Computed values

ordered BeSe0.75S0.25 in I4mm was studied in DFT-LDA (remark: doubtful: it includes the strain energy of another functional's geometry), where its ΔE_mix vs. P4/nmm BeSe and P4/nmm BeS equals 2.717 meV atom⁻¹.